Calculated properties

HSE06 run on ScNiAl2 (space group Cmcm), (001) surface, 10.0 Å film (remark: doubtful: it includes the strain energy of another functional's geometry) finished: γ_surf = 2.11 J m⁻²
r2SCAN+SOC run on Sc3Au2Cu (space group P4/mmm), (101) surface, 6.3 Å film (remark: doubtful: it includes the strain energy of another functional's geometry) finished: γ_surf = 1.54 J m⁻²
MACE-MPA-0 (machine-learned potential) run on Sr3PdSn3Bi2 (space group P-62m), (10-10) slab, 21.2 Å thick finished: γ_surf = 0.35 J m⁻²
LDA run on Hf2MoPd (space group Fm-3m), (110) surface, 6.9 Å film (remark: doubtful: it includes the strain energy of another functional's geometry) finished: γ_surf = 2.39 J m⁻²
HSE06 run on YHf4Ru5 (space group P4/mmm), (110) surface, 9.1 Å film (remark: doubtful: it includes the strain energy of another functional's geometry) finished: γ_surf = 2.51 J m⁻²
WC run on PdNi2Zn3 (space group P4/mmm), (110) slab, 7.8 Å thick (remark: doubtful: it includes the strain energy of another functional's geometry) finished: γ_surf = 1.77 J m⁻²
rMS-RPBEl run on Ba6PtAs2 (space group C2/m), (010) slab, 6.9 Å thick (remark: doubtful: it includes the strain energy of another functional's geometry) finished: γ_surf = 0.41 J m⁻²
HSE06 run on Nb3N (space group Pnma), (100) slab, 8.2 Å thick (remark: doubtful: it includes the strain energy of another functional's geometry) finished: γ_surf = 2.51 J m⁻²